DFT (LDA) predicts that InScAl2N4 (P3m1, #156) (at the lattice parameters of InGaAl2N4) has a calculated direct gap Eg,dir of 1.732 eV.
hybrid DFT (HSE06) predicts that Mg2CdS2Te (Cmc2_1, #36) ((001)-plane biaxial strain: +4.5%) has a calculated direct gap Eg,dir of 2.836 eV, a strain-induced change in total energy of 26.05 meV atom⁻¹ and a mean in-plane stress σ∥ (positive = tensile) of 3.361 GPa.
hybrid DFT (HSE06) gives ZnIn2SnO6 (R3) a calculated direct gap Eg,dir of 3.031 eV and a median energy of optical excitations of 10.39 eV.
HSE06+D3 predicts that C18H4F4N4S4 (P-1, #2) has a calculated direct gap Eg,dir of 2.308 eV and a hole effective mass (harmonic mean over directions) of 2.950 mₑ.